| compound | symmetry | case | functional | result |
|---|---|---|---|---|
| Y6Al2O | Fm-3m | (111) surface plane, d_slab = 21.8 Å | HSE06 hybrid DFT | density of states N(E) averaged over approximately EF ± 0.2 eV 0.814 states/eV per atom |
| La2Ir3PtSn4 | P-4m2 | - | BEEF-vdW | density of states N(E) averaged over approximately EF ± 0.4 eV 0.678 states/eV per atom |